Computed values

1. barium dititanate(010) surface (space group Cmcm): r2SCAN meta-GGA surface energy σ 0.43 J/m^2